crystal & system & theory & remark & reaction energy for cluster(N) → cluster(N−1) + isolated adatom, all adsorbed [eV] \\
\hline
a 5-atom Mo cluster on TiN(111), with a full layer of F in the places of the next N & lowest form found, unreacted with the surface & RPBE & the same calculation in r2SCAN+rVV10 missed its lab check; a larger cell may hold a lower, longer shape; rests on an intact structure that is metastable against reacting with the surface; an idealized termination & 4.10 \\